Simulation summary

ZnPd4Y2Si3 (space group P-4m2), Va_{Si}^{0} (5-fold site), 30 atoms per supercell, pure elements as reference / PET-OMat-S (machine-learned potential) / ΔE_f: 1.45 eV